DFT results

## WSe2, W knock-on, 2H stacking, CN = 6 (Se), 150-atom cell, 0 K, cell parameters from r2SCAN+rVV10, launched in the [1 -0.71 -0.29 -0.73] direction, 24° off the nearest bond, miss distance 1.0 Å from the Se atom 2.3 Å in front, one MD trajectory, 27.1 eV PKA
r2SCAN molecular dynamics results
kinetic energy of the primary knock-on atom at 9.45 fs: 23.78 eV
kinetic energy of the primary knock-on atom at 14.04 fs: 19.69 eV
kinetic energy of the primary knock-on atom at 19.18 fs: 14.14 eV
kinetic energy of the primary knock-on atom at 27.89 fs: 7.84 eV
kinetic energy of the primary knock-on atom at 43.15 fs: 5.44 eV
kinetic energy of the primary knock-on atom at 63.25 fs: 5.22 eV

## WS2, recoiling W atom, 2H polytype, bonded to 6 S, 150-atom cell at 0 K, at r2SCAN+rVV10's lattice, kicked along [0.69 0.31 -1 -0.51], 31° from pointing at a bonded neighbour, on a line that passes 1.2 Å from the S atom 2.1 Å ahead, one trajectory after a recoil of 17.2 eV
r2SCAN molecular dynamics results
kinetic energy of the primary knock-on atom at 10.66 fs: 14.44 eV
kinetic energy of the primary knock-on atom at 13.55 fs: 12.96 eV
kinetic energy of the primary knock-on atom at 19.87 fs: 9.65 eV
kinetic energy of the primary knock-on atom at 28.96 fs: 6.59 eV
kinetic energy of the primary knock-on atom at 43.37 fs: 5.10 eV
kinetic energy of the primary knock-on atom at 62.43 fs: 4.38 eV

## InGaAs2, Ga knock-on, CuAu-type ordered zincblende, As_4 first-neighbour shell, 144 atoms, T = 0 K, direction about 3° from [001] and 55° to the closest bond, passing 1.9 Å from the As atom 4.6 Å ahead, one MD run with a 14.3 eV recoil
r2SCAN molecular dynamics results
kinetic energy of the primary knock-on atom at 58.21 fs: 7.58 eV
kinetic energy of the primary knock-on atom at 88.92 fs: 1.42 eV
kinetic energy of the primary knock-on atom at 128.84 fs: 0.04 eV
kinetic energy of the primary knock-on atom at 198.32 fs: 0.05 eV
kinetic energy of the primary knock-on atom at 295.82 fs: 0.74 eV
kinetic energy of the primary knock-on atom at 434.85 fs: 0.06 eV

## GaSb (F-43m), recoiling Ga atom, bonded to 4 Sb, 144-atom cell at 0 K, kicked about 3° off [100], 53° from pointing at a bonded neighbour, on a line that passes 2.0 Å from the Sb atom 4.7 Å ahead, one trajectory after a recoil of 13.1 eV
r2SCAN molecular dynamics results
kinetic energy of the primary knock-on atom at 59.17 fs: 7.15 eV
kinetic energy of the primary knock-on atom at 89.15 fs: 2.51 eV
kinetic energy of the primary knock-on atom at 132.81 fs: 0.08 eV
kinetic energy of the primary knock-on atom at 198.34 fs: 0.02 eV
kinetic energy of the primary knock-on atom at 295.84 fs: 0.24 eV
kinetic energy of the primary knock-on atom at 438.34 fs: 0.18 eV

## InGaZnO4, O knock-on, layered, ordered Ga/Zn sites, lattice constants b < a < c, 1 Ga + 3 In neighbours, 182 atoms, T = 0 K, PKA direction [-0.05 1 0.05], 39° from the nearest bond direction, impact parameter 0.5 Å on the O atom 3.3 Å along the path, single run with E_PKA = 15.7 eV
r2SCAN molecular dynamics results
remark: may be off, as a trajectory didn't conserve energy well
kinetic energy of the primary knock-on atom at 2.45 fs: 14.98 eV
kinetic energy of the primary knock-on atom at 4.09 fs: 13.72 eV
kinetic energy of the primary knock-on atom at 5.75 fs: 11.95 eV
kinetic energy of the primary knock-on atom at 8.38 fs: 9.24 eV
kinetic energy of the primary knock-on atom at 12.39 fs: 8.44 eV
kinetic energy of the primary knock-on atom at 19.08 fs: 6.67 eV

## Si2N2O, N knock-on, sinoite-type, a > b > c, coordinated by 3 Si, 200-atom cell, T = 0 K, initial velocity along [0.71 -0.33 1], 32° from a bond vector toward a neighbor, aimed to miss the Si atom 1.4 Å ahead by 0.9 Å, one run at a recoil energy of 29.7 eV
r2SCAN molecular dynamics results
kinetic energy of the primary knock-on atom at 292.04 fs: 0.27 eV